First-principles data

In3BAs4 in Pm, No. 6, uniaxial [010] strain of +4.5%, laterally clamped by PET-OMat-S (machine-learned potential) → energy relative to the unstrained cell 12.27 meV/atom, uniaxial stress, positive in tension 3.378 GPa
ordered Al0.75In0.25N in Cm, No. 8, +0.75% uniaxial strain parallel to [010] by r2SCAN → energy relative to the unstrained cell 0.537 meV/atom, uniaxial stress, positive in tension 2.098 GPa
ordered InP0.75As0.25 in Amm2, No. 38, +1% uniaxial strain parallel to [001] by MACE-MPA-0 (machine-learned potential) → energy relative to the unstrained cell 0.375 meV/atom, uniaxial stress, positive in tension 0.447 GPa
PtCu5 in C2/m, No. 12, uniaxial [001] strain of +1%, laterally clamped by MEAM (force field) → energy relative to the unstrained cell 0.846 meV/atom, uniaxial stress, positive in tension 2.117 GPa
ordered W0.5Mo0.5O3 in Imma, No. 74, +1.2% uniaxial strain parallel to [001] by PET-OMAD-S (machine-learned potential) → energy relative to the unstrained cell 0.663 meV/atom, uniaxial stress, positive in tension 1.188 GPa
Ge7Si5 in P3m1, No. 156, biaxially strained by +1.5% in the (10-10) plane by PBE → energy relative to the unstrained cell 4.996 meV/atom, mean in-plane stress, positive in tension 2.305 GPa
Ba2CaHf3O9 in Amm2, No. 38, -2.4% uniaxial strain parallel to [100] by PET-OMAD-S (machine-learned potential) → energy relative to the unstrained cell 7.752 meV/atom, uniaxial stress, positive in tension -7.469 GPa
zinc-blende ZnO, biaxially strained by -0.5% in the (111) plane by Tersoff (force field) → energy relative to the unstrained cell 0.408 meV/atom, mean in-plane stress, positive in tension -1.113 GPa